Computed values

Within r²SCAN+rVV10, atomic N adsorbed on fluorinated monoclinic ZrO2(001), with 7.5 bridging F per nm² (0.93 adsorbates per nm²) (remark: a bond of the surface opens) is found to have a minimum N-Zr distance between adsorbate N and surface Zr of 2.03 Å and a minimum N-O distance between adsorbate N and surface O of 1.27 Å.